First-principles data

According to r2SCAN+rVV10, one Ag atom on free-standing monolayer 1H-WSe2 with a vacancy of one W and all its six Se neighbours (remark: not checked against measurements; the empty opening is metastable; the atom falls into the opening, which then holds it; leaving the opening costs more) has a through-sheet diffusion barrier from where the atom lands of 0.00 eV.
At the HSE06 on r2SCAN+rVV10 geometries level, antipolar orthorhombic (Pbca) Hf0.5Zr0.5O2 with La on 6.25% of the cation sites, Al on 6.25% of the cation sites and compensating vacancies on 3.12% of the O sites (stress-free, one quasi-random Hf14Zr14La2Al2O62 cell) (remark: not checked against measurements; the polar phase is strongly distorted) shows an energy referenced to the polar Pca21 structure of 2.8 meV per formula unit.
At the r2SCAN+rVV10 level, WOCl4 adsorbed on H-terminated Si(111), with one H on each top Si atom (adsorbed as the whole molecule, 0.87 per square nanometre) (remark: the gap nearly closes, so it's sensitive to the cell and method) shows a Bader net charge on the adsorbed molecule or its fragments of -0.11 e and a vacuum level shift ΔE_vac due to adsorption of 0.59 eV.
According to B2GP-PLYP-D3(BJ)//ωB97X-D3(BJ), the gas-phase dissociative ionization e⁻ + MoOCl(OtBu) → MoOCl⁺ + OtBu + 2 e⁻ (remark: not checked against measurements) has a thermodynamic threshold energy at 0 K of 12.64 eV.
At the harmonic transition-state theory on r2SCAN+rVV10//rev-vdW-DF2 level, the reaction MoNI3* → MoNI2* + I* on Mo/N-terminated β-Mo2N(001) (remark: the same calculation in rev-vdW-DF2 missed its lab check on barriers; the program warned about an electronic state) shows a log₁₀ of the forward rate constant kf (s⁻¹) at 200 °C of 11.9, a log₁₀ of the forward rate constant kf (s⁻¹) at 300 °C of 12.0, a log₁₀ of the forward rate constant kf (s⁻¹) at 400 °C of 12.0 and a lg(k_rev/s⁻¹) at 300 °C, site-normalised, unit coverages of 7.5.
According to r²SCAN, an In atom (bonded to 6 O; 3.83 Å from the defect) at interstitial H (charge -1; as H on metal; nearest metals Zn at 1.6 Å, Ga at 2.0 Å, Zn at 3.0 Å, Zn at 3.1 Å and In at 3.2 Å) in amorphous InGaZnO4 with a low mass density of 5.53 g cm⁻³ (remark: such values missed their lab check, which had only other elements; a learned potential made the glass; usually not the lowest form at this charge) has a C_Q (e²qQ/h) of ¹¹⁵In of -211 MHz and a quadrupolar asymmetry parameter ηQ of 0.84.
At the r²SCAN level, an Ag-for-Ga substitution in β-gallium sesquioxide (6-coordinate Ga site, mean Ga–O bond length 2.00 Å, spin-only moments 1 μB (charge +1) and 2 μB (charge 0)) (remark: such values missed their lab check) shows an E_rel (q = +1, from the q = 0 geometry) of 0.70 eV, a Huang–Rhys factor in charge state +1, starting from the geometry of charge state 0 of 14, a ħΩ (charge +1, +1/0 configuration coordinate) of 40 meV, an E_rel (q = 0, from the q = +1 geometry) of 0.87 eV, a Huang–Rhys factor in charge state 0, starting from the geometry of charge state +1 of 18 and a ħΩ (charge 0, +1/0 configuration coordinate) of 41 meV.
At the r²SCAN level, hcp Ru(0001) under a thin melt-quenched SiO2 layer deposited with about 4 extra O atoms per nm² (layer atom density 42 per nm², sample mean (N = 2), simulation cell area 101 Å²) (remark: not checked against measurements; a learned potential made the layer) shows a k∥-conserving fraction of electron reflection of 0.45 and an electron band-switching probability on reflection of 0.45.
At the r2SCAN on r2SCAN+rVV10 geometries level, the reaction Si-N + H2S → Si-SH + H-N of one molecule with one Si-N bond in a-SiCN:H with 39 at.% H (modeled as Si36N22C28H54) (Si–N scission at a site chosen as representative, 1.81 Å bond, target Si bound to 1 H, 1 N and 2 C, leaving-group N shared by 3 Si with its other bonds at 109° and 123° to the cleaved one) (remark: not checked against measurements; the glass is a bond-switching model; includes a lasting rearrangement of the glass) shows a relative energy ΔE of the reactant complex (free gas + empty glass = 0) of 0.33 eV.
According to HSE06 (relaxed in HSE06), fluorine substituting for oxygen in amorphous indium gallium zinc oxide (In:Ga:Zn = 3:1:2) (O site, original bond lengths Zn–O 1.98 Å, Ga–O 2.01 Å, In–O 2.08 and 2.18 Å, EF at the CBM, referenced to ½F2 and ½O2) (remark: a learned potential made the glass; not checked against measurements; one site in one model; may include the glass's own relaxation) has a defect formation energy E^f[X^q] for q = +1 of -0.67 eV and a defect formation energy E^f[X^q] for q = -1 of 0.28 eV.
According to ωB97M-V/C-PCM//B3LYP-D4 with no outer waters, the replacement of H2O in [PdCl2(H2O)2] by Cl⁻ to form [PdCl3(H2O)]⁻ in aqueous solution (remark: the same calculation in ωB97M-V/SMD missed its lab check) has a log stability constant (log₁₀ K) at 25 °C of 8.5.
According to ωB97M(2)//PBE0-D3(BJ), the gas-phase reaction MoO2Cl2 + HF → MoO2FCl + HCl (remark: not checked against measurements; the barrier from the reactants' complex may be much higher) has an enthalpy of activation at 298 K (one step, relative to separated reactants) of 39.2 kJ/mol.
At the r2SCAN on r2SCAN+rVV10 geometries level, a surface O atom (bonded to Si, and to Al of the adsorbate; 0.3 Å below the adsorbate-free surface's top heavy atom) beside the adsorbed product of the step O-H* + AlEt3 → O-AlEt2* + C2H6 on α-cristobalite SiO2(101) with 4.9 Q³ silanols/nm² (0.61 nm⁻² coverage) (remark: the product may have lower forms) shows a Bader effective charge of oxygen in the ground state of -1.63 e and a final-state Bader charge of O, including the core-hole charge of -0.90 e.
At the ωB97X-D3(BJ) level, gaseous Ni(CO)3(NMe3)⁺ (doublet, cation of: tricarbonyl(trimethylamine)nickel) shows a zero point energy (ZPE) of 3.993 eV.
According to scalar-relativistic r2SCAN, a pair of neutral Fe and Au atoms in vacuum (most stable electronic state found within the spin-unrestricted approach) has a mean-square total spin ⟨S²⟩ at a distance of 0.35 Å of 0.75, a mean-square total spin ⟨S²⟩ at a distance of 0.4 Å of 0.76, a mean-square total spin ⟨S²⟩ at a distance of 0.45 Å of 0.76, a mean-square total spin ⟨S²⟩ at a distance of 0.5 Å of 0.76, a mean-square total spin ⟨S²⟩ at a distance of 0.6 Å of 3.76 and a mean-square total spin ⟨S²⟩ at a distance of 0.7 Å of 3.76.
At the rev-vdW-DF2 level, SiHOCH3 adsorbed on Si-terminated ZrSi2(021) (axes c < a < b) (remark: this method missed its lab check) shows a formation energy ΔEf with respect to gaseous CH4, H2O, SiH4 and H2 of -0.47 eV.
At the harmonic transition-state theory on optB88-vdW//rev-vdW-DF2 level, the bond scission of adsorbed MoO(OH) that gives MoO* and OH* on Si-terminated MoSi2(112) with the tetragonal crystal structure (remark: the same calculation in rev-vdW-DF2 missed its lab check on barriers) shows a log₁₀ of the forward rate constant kf (s⁻¹) at 200 °C of 2.7, a log₁₀ of the forward rate constant kf (s⁻¹) at 300 °C of 4.3, a log₁₀ of the forward rate constant kf (s⁻¹) at 400 °C of 5.5 and a lg(k_rev/s⁻¹) at 300 °C, site-normalised, unit coverages of 2.2.
At the B3LYP-D4/C-PCM level, the fourth transition state in the aqueous cleavage of the Si-O bond of SiF3-OSi(OH)3 (a cluster model of SiO2) by two HF (3 further explicit waters, etchant at 1 mol/L, its parts already together, associative path; at this point: Si-O breaks) shows a Si(central)–O(leaving) bond length of 3.203 angstrom and a magnitude of the unstable-mode frequency of 37 cm^-1.
At the ωB97M-V//r2SCAN+rVV10 level, tricarbonyl(1,3-cyclohexadiene)ruthenium adsorbed on amorphous Si2N2O with 1.7 NH2, 3.4 OH and 3.4 NH per nm² (adsorbed as the whole molecule, 0.85 per square nanometre) (remark: not checked against measurements; one small patch, and a learned potential made the glass; the surface is metastable, as it has a lower form) shows a ΔE_ads (negative means binding) of -0.87 eV.
At the r2SCAN on HSE06 geometries level, F on O's site next to a vacancy of O in monoclinic HfO2 in P21/c (charge -2, spin 1/2, on the O site with 4 Hf at a mean 2.20 Å and the O site with 3 Hf at a mean 2.08 Å, about C1 symmetry, nucleus: Hf with 6 O at 2.06 to 2.27 Å, 3.3 Å from the atom with the most spin) shows a ∫(ρ↑ − ρ↓) dV over the atom's Voronoi cell of 0.075 electrons.
According to harmonic transition-state theory on r2SCAN+rVV10//rev-vdW-DF2, dissociation of adsorbed SiH2Br into SiHBr* and H* on Si-terminated C54 TiSi2(111) (remark: the same calculation in rev-vdW-DF2 missed its lab check on barriers) has a log₁₀ of the forward rate constant kf (s⁻¹) at 200 °C of 10.4, a log₁₀ of the forward rate constant kf (s⁻¹) at 300 °C of 10.8, a log₁₀ of the forward rate constant kf (s⁻¹) at 400 °C of 11.1 and a lg(k_rev/s⁻¹) at 300 °C, site-normalised, unit coverages of 8.3.
At the PBE0-D3(BJ) level, the gas-phase reaction BCl2(OPh) → BCl2 + OPh (remark: not checked against measurements) shows a bond strength as the dissociation enthalpy at T = 298 K of 463.2 kJ/mol and an entropy of reaction at 298 K and 1 bar of 178 J/(mol K).
According to r²SCAN, a S-for-O substitution paired with H at an interstitial site in zincite (zinc monoxide) (net charge +1 e) (remark: such values missed their lab check) has an O 1s EB(defective) − EB(pristine) in the initial-state picture for an atom 2.1 Å from the defect centre of 1.52 eV, an initial-state O 1s core-level binding energy shift relative to the pristine crystal, averaged over 2 atoms at 3.0 Å from the defect center (lower value of 2 inequivalent site types at that distance) of 0.38 eV, an average initial-state O 1s core-level shift (CLS, binding-energy scale) from pristine bulk for 2 atoms in the shell 3.0 Å from the defect center, higher in value of the shell's 2 environments of 0.58 eV, an O 1s binding energy shift from the defect-free crystal in the initial-state approximation, for one atom 3.7 Å from the defect centre (lower value of 2 site types at this distance) of 0.41 eV and an initial-state chemical shift of the oxygen 1s binding energy, referenced to the perfect lattice, for the atom with the higher value of 2 distinct kinds lying 3.7 Å from the centre of the defect of 0.64 eV.
At the r2SCAN+rVV10//rev-vdW-DF2 level, adsorbed cyclo-CH2CH2CH2CHCH on the (10-15) surface of ruthenium (remark: the same calculation in rev-vdW-DF2 missed its lab check on binding energies) shows an adsorption free energy in the harmonic approximation at 200 °C and 10 Pa of -0.99 eV, an adsorption free energy in the harmonic approximation at 300 °C and 10 Pa of -0.72 eV and an adsorption free energy in the harmonic approximation at 400 °C and 10 Pa of -0.45 eV.